crystal & space group & system & theory & remark & result \\
\hline
V$_{14}$MoIr & P4/mmm & neutral vanadium vacancy (Vac$_{V}$) (site 5 of 5), 32-atom simulation cell, with respect to the elemental phases & SevenNet-l3i5 (machine-learned potential) & - & defect formation energy 2.2 eV \\
Ba$_2$NiZn(11$\bar{2}$0) slab & R3m & d$_{slab}$ = 8.7 Å & DFT (PBEsol) & - & vacuum work function 2.6 eV \\
YLuO3 & R-3 & (0001) surface, 14.9 Å film & HISS & - & VBM depth below vacuum 4.8 eV \\
Sn$_3$Sb$_4$ & C2/m & - & optB88-vdW & - & DOS near E$_F$ (about ±0.4 eV) 0.398 states/eV per atom \\
MoCoGa & I4mm & neutral gallium vacancy (V$_{Ga}$), 27 atoms per supercell & HISS & doubtful & total magnetic moment per cell 16.69 μB \\
Co$_3$Si$_2$Ge$_2$ & Cm & - & DFT-LDA & - & DOS near E$_F$ (about ±0.4 eV) 0.783 states/eV per atom \\
Sc$_4$IrCu$_2$Al(10$\bar{1}$0) slab & R$\bar{3}$m & d$_{slab}$ = 4.0 Å & HSE06 hybrid DFT & doubtful: it includes the strain energy of another functional's geometry & surface formation energy 1.6 J/m2 \\
Ti$_2$As & Pnma & gallium-for-arsenic substitution (Ga$_{As}$), 1 out of 8 & r2SCAN meta-GGA & - & lattice parameter a 6.639 Å; length of lattice vector b 3.534 Å; length of lattice vector c 8.192 Å; doped-site bond distance d$_{avg}$, averaged over the 9 nearest neighbours 2.670 Å; per-atom volume change ΔV/V$_0$ 0.530 % \\